Calculated properties

RPBE gives grain boundary diffusion of Re along the Σ5 (210)[001] symmetric tilt grain boundary in fcc Ir (remark: the same calculation in r2SCAN missed its lab check; not relaxed in its magnetic state) an E_segr vs the solute in its ground-state site in bulk Ir (<0 = bound) of -0.06 eV.